First-principles data

B2 RuAl (space group Pm-3m) was studied in r²SCAN, where its n(193 nm) equals 2.293 and its absorption index k at 193 nm equals 0.858.